BHF* dissociation to BF* + H* at the (111) surface of platinum / RPBE//rev-vdW-DF2 (remark: not checked against measurements) / reaction energy (each species adsorbed separately): -1.30 eV
gaseous Rh(MeCp)2, name: bis(methylcyclopentadienyl)rhodium / r2SCAN-D4//ωB97X-D3(BJ) (remark: not checked against measurements) / vertical ionization energy: 4.69 eV / adiabatic ionization energy: 4.53 eV
gaseous BMe(OiPr), name: isopropoxo(methyl)boron / ωB97M-V//ωB97X-D3(BJ) / root-mean-square radius of the orbital emptied by vertical ionization: 1.5 Å
amorphous phase of In-Ga-Zn-O with 1:1:4 cation stoichiometry, O atom (neighbours Ga at 1.85 Å (which has 3 O), Zn at 1.92 Å (4 O), In at 2.14 Å (6 O); 3.21 Å from the defect) at an O vacancy (charge +1; the missing O was bonded to 1 Ga and 2 Zn; nearest metals Zn at 1.8 Å, Ga at 1.9 Å, Zn at 2.3 Å, Zn at 3.5 Å and Zn at 3.6 Å) / LAK on r2SCAN geometries (remark: not checked against measurements; a learned potential made the glass; this form is never the stable one in HSE06) / isotropic ¹⁷O hyperfine coupling: -25.7 MHz / principal ¹⁷O hyperfine value (smallest in size): -15.3 MHz / principal ¹⁷O hyperfine value (middle in size): -15.6 MHz / principal ¹⁷O hyperfine value (largest in size): -46.2 MHz
the reaction cyclo[CH(O)CH2CHCHCHCH]* + O* → cyclo[CCHCH2CH(O)CHCH]* + OH* on Ru(10-15) / optB88-vdW//rev-vdW-DF2 (remark: not checked against measurements) / reaction energy (each species adsorbed separately): 0.62 eV
zinc-blende InP in F-43m, interstitial Pt / r2SCAN+rVV10 / Bader charge of the Pt atom (defect charge +2): -0.45 e / Bader charge of the Pt atom (defect charge +1): -0.49 e / Bader charge of the Pt atom (defect charge 0): -0.56 e
Cl-terminated m-HfO2(-111) (9.2 Cl nm⁻²), reaction Hf* + Cl* + HI(g) → HfI* + HCl(g) at a top Hf atom (originally bonded to 4 O and 3 Cl), cell area 1.31 nm² / ωB97M-V//r2SCAN+rVV10 (remark: not checked against measurements; includes the strain of a crowded layer; may include a rearrangement of the surface) / reaction energy of the ligand's uptake: 0.18 eV
Si(100)-(2×1), with one H on each dimer atom, etch step H(g) → H (on its neighbour Si), with the surface's Si-Si parted (the first reaction of H• near the Si-Si dimer bond of (*O)(*Si)(*SiH)SiH; O inserted in one of its back bonds), 1.18 nm² cell / r2SCAN+rVV10 / length of the new Si-H bond in the product: 1.51 Å
amorphous phase of In-Ga-Zn-O with 3:2:1 cation stoichiometry, O atom (bonded to 3 In and 1 Zn; 3.94 Å from the defect) at an O vacancy holding one H (charge +1; as H on metal; the missing O was bonded to 2 In and 2 Ga; nearest metals Ga at 2.1 Å, In at 2.2 Å, In at 2.2 Å, Ga at 2.4 Å and In at 3.5 Å) / LAK on r2SCAN geometries (remark: such values missed their lab check; a learned potential made the glass) / quadrupole coupling C_Q of ¹⁷O: 1.17 MHz
initially bare Ag(100), after adsorbing 3.0 Cl per nm², removal of one surface atom as AgCl(g), 1.33 nm² cell / r2SCAN+rVV10 (remark: not checked against measurements; an upper bound) / removal energy (at the easiest site found, with any ligands taken from the surface): 3.76 eV
wurtzite Ga0.75Sc0.25N with 4.17% B on the cation sublattice, cell and ions relaxed to zero stress, single Ga34Sc12B2N48 SQS cell / DFT (LDA) (remark: the same calculation in r2SCAN+rVV10 missed its lab check) / optical permittivity perpendicular to c: 6.10 / optical permittivity along c: 6.30
gas-phase reaction ZnMe(NHMe) → ZnHMe + HN=CH2 / ωB97M(2)//PBE0-D3(BJ) (remark: not checked against measurements) / activation enthalpy at 298 K (one step): 180.4 kJ/mol
wurtzite Al0.75Sc0.25N with 50% Ga on the cation sublattice, cell and ions relaxed to zero stress, single Ga24Sc12Al12N48 SQS cell / DFT-HSE06 (remark: not checked against measurements) / lattice constant a: 3.253 Å / lattice constant c: 5.144 Å
IGZO in R3m, Pt_{Zn}, ordered configuration, +2 charge state, 2 unpaired spins, carrier scattering excluded, defect density 1e20 cm⁻³ / PBEsol (partly with r2SCAN force constants) + T-matrix and Boltzmann transport (remark: the same calculation in r2SCAN missed its lab check on dopants that give free carriers; leaves out scattering by the defect's spin or reorientation; the real, disordered material conducts heat much less well) / mean phonon-defect scattering rate from the mass change alone (0.5 THz): 0.024 ns⁻¹ / mean phonon-defect scattering rate from the mass change alone (1 THz): 0.52 ns⁻¹ / mean phonon-defect scattering rate from the mass change alone (1.5 THz): 5.0 ns⁻¹ / mean phonon-defect scattering rate from the mass change alone (2 THz): 84 ns⁻¹ / mean phonon-defect scattering rate from the mass change alone (3 THz): 54 ns⁻¹ / mean phonon-defect scattering rate from the mass change alone (4 THz): 35 ns⁻¹
Pd4Y3 in R-3, r²SCAN geometry / LAK + Boltzmann transport with a constant mean free path (remark: not checked against measurements) / transverse orbital magnetoresistance Δρ/ρ (averaged over three axes, with field times mean free path at 100 T nm): 3.0 % / transverse orbital magnetoresistance Δρ/ρ (averaged over three axes, with field times mean free path at 1000 T nm): 60 % / longitudinal orbital magnetoresistance Δρ/ρ (averaged over three axes, with field times mean free path at 100 T nm): 1.6 % / longitudinal orbital magnetoresistance Δρ/ρ (averaged over three axes, with field times mean free path at 1000 T nm): 28 %
hydroxylated ZrO2(-111) in the monoclinic phase, with 4.5 bridging OH/nm², reaction O-H* + MoO2Cl2 → O-MoO2Cl* + HCl at a full inhibitor layer of butanal (bound by butanal + H* → C4H9O*; 3.0 per nm²), supercell area of 1.33 nm² / r2SCAN+rVV10 (remark: not checked against measurements; other bonds change too) / reaction energy (from the separated reactants to the separated products): -0.93 eV
Si-O hydrolysis step in acidic wet etching of SiO2 (modeled by the Si(OH)3-OSi(OH)3 cluster) with aqueous H3O⁺, 4 additional explicit H₂O, etchant at 1 mol L⁻¹, alternative pathway (associative) rather than the lowest found / LC-ωPBE-D3(BJ)/SMD//B3LYP-D4 (remark: this method missed its lab check; probably too high, as the hydronium must stay beside the bond) / Gibbs energy barrier at 25 °C (largest rise from the reactants or any minimum reached first): 85.1 kJ/mol
AlHCl* → AlCl* + H* on Al/Ni-terminated NiAl(110) / rev-vdW-DF2 / Al-H distance in the transition state (breaking bond): 2.44 Å / magnitude of the transition state's imaginary frequency (rigid slab): 319 cm-1 / net Bader charge on the adsorbate in the transition state: 0.37 e / zero-point correction to the forward barrier: -0.05 eV
Si dangling bond (backed by one Ge, one O and one Si) near the interface of HfO2/SiO2 on Si0.75Ge0.25(001) strained to Si, 0.6 Å into the Si0.75Ge0.25 from interface 1, the upper (001) face of Si0.75Ge0.25 against SiO2, total charge 0, reaction: Si• + H2S → Si-SH + H / HISS (remark: one path at one site in one model; the released atom ends up bonded, not free; an end point may not be fully relaxed; the path dips below its end; not checked against measurements) / energy of the final state relative to the neutral dangling bond alone and H2S in the gas: 1.04 eV
AuNi2Sn4 in R-3m, r²SCAN geometry / LAK / mean Fermi velocity: 9.52 ×10⁵ m/s
gas-phase reaction AlMe2(OiPr) → AlMe2(OH) + propene / ωB97M-V//PBE0-D3(BJ) (remark: not checked against measurements) / activation enthalpy at 298 K (one step): 262.5 kJ/mol / Gibbs energy of activation at 298 K and 1 bar (one step): 261 kJ/mol / Gibbs energy of activation at 500 K and 1 bar (one step): 260 kJ/mol / Gibbs energy of activation at 700 K and 1 bar (one step): 258 kJ/mol
am-SiO2 with a surface OH concentration of 4.1 per nm², N atom (in C6H20AlN3; bonded to 2 C and Al) of reacted Al(NMe2)3 (turned into C6H20AlN3 (with H2 from the slab, on O)), θ = 0.69 nm⁻² / r2SCAN ΔSCF on r2SCAN+rVV10 geometries (remark: its lab check passed, but had no case like this; one small patch, and a learned potential made the glass; the surface is metastable, as it has a lower form; other products may be lower) / core-level N 1s binding energy (from the vacuum level of the adsorbate-free surface, calibrated to one measured line): 403.63 eV
LuB2C in Pbam, r2SCAN structure, axes c < a < b / DFT-r2SCAN / mean Fermi velocity: 6.44 ×10⁵ m/s
gas-phase dissociative ionization e⁻ + WO2Et2 → WO2Et + C2H5⁺ + 2 e⁻ / ωB97M-V//ωB97X-D3(BJ) (remark: not checked against measurements) / thermochemical threshold energy at 0 K: 11.18 eV